DFT results

Calculations on the reaction Si2Cl6(g) + H* → SiCl3* + SiHCl3(g) (exchange with a surface group; the two bonds swap partners) at a surface Ge atom on hydrogen-covered germanium (110) surface (1.36 nm² cell) with r²SCAN+rVV10 yield a length of the new Si-Ge bond in the product of 2.39 Å.